Calculated properties

When the (010) face of ordered Mg<sub>0.5</sub>Cd<sub>0.5</sub>S (Pmmn, no. 59) (7.9 Å film) is calculated with SCAN+rVV10 (remark: doubtful: it includes the strain energy of another functional's geometry), the surface energy is 0.58 J/m².
When the (11-20) face of Sc<sub>4</sub>C<sub>2</sub>F (R-3m, no. 166) (4.9 Å film) is calculated with HSE06 hybrid DFT (remark: doubtful: it includes the strain energy of another functional's geometry), the surface energy is 1.80 J/m².
When the (100) face of Sc<sub>4</sub>AsS<sub>3</sub> (I4/mmm, no. 139) (7.8 Å film) is calculated with HSE06 hybrid DFT (remark: doubtful: it includes the strain energy of another functional's geometry), the surface energy is 0.56 J/m².
We ran r2SCAN meta-GGA on the (001) face of TaRh (P2/m, no. 10) (18.1 Å film) and found that its surface energy is 2.37 J/m².